Calculated properties

Calculations on CaMg₂CdO₄ in #65 (-3% (001) biaxial strain) with r2SCAN yield a mean electronic relative permittivity of 3.679 and a long-wavelength refractive index (mean over directions) of 1.918.

With PET-MAD-S 1.6 (machine-learned potential), we obtain for CaMgRh₂N₂ in #69 a volume of 14.3 Å³ per atom.